PbHgSeTe (Cm) was studied in SevenNet-l3i5 (machine-learned potential), where its ΔE$_{f}$ equals -0.26 eV/atom.

Within HSE06, BaCaSi4 (P-3m1) is found to have a density of states within about 0.2 eV of the Fermi energy of 0.167 states/eV per atom.

Cd$_{3}$SnS$_{3}$Se (R3m) was studied in r2SCAN, where its frequency of the lowest Γ-point optical mode (negative values denote imaginary frequencies) equals 47.96 cm^-1.

Within HSE03+SOC, HfCu (Pmma) (same cell size and shape as HfPd) is found to have a density of states within about 0.2 eV of the Fermi energy of 1.052 states/eV per atom and an average electron speed at the Fermi level of 2.483 10⁵ m/s.

Within HSE06, BaSrCaWO6 (Cm) is found to have a volume per atom of 14.3 Å^3/atom.

CrMoNi$_{8}$ (P4/m) was studied in HSE06, where its volume per atom equals 10.8 Å^3/atom.

In4PBiSb2 (R3m) was studied in PBEsol, where its frequency of the lowest Γ-point optical mode (negative values denote imaginary frequencies) equals 22.72 cm^-1.

Mg$_{2}$Zn$_{2}$S$_{3}$Te (Amm2) ([010] axis strained uniaxially by -3.6%) was studied in HSE06, where its computed E$_{g}$ equals 2.04 eV.